First-principles data

Task: estimate the r2SCAN result for hexagonal Tl3AsO4 (thallous arsenate) (P6_3, no. 173).
Answer: lowest optical phonon frequency at Γ (imaginary shown as negative) 31.31 1/cm, direction-averaged optical dielectric constant 4.250, zero-frequency electronic refractive index (directional average) 2.062 and double refraction (n_e − n_o) 0.047

Q: What does SevenNet-l3i5 (machine-learned potential) give for rhombohedral Co2NiGe2 (R3m, no. 160) (uniaxially strained by -1.6% along [11-20])?
A: The lowest optical phonon frequency at Γ (imaginary shown as negative) is 128.8 1/cm.